Simulation summary

AlRh (P4/mmm, no. 123) by PBEsol => v$_{t}$ (polycrystal) 3.492 km s⁻¹, Θ$_{D}$ (elastic) 491.9 K
AuLaS$_{2}$ (R-3m, no. 166) by SCAN => average electron effective mass 0.75 m_0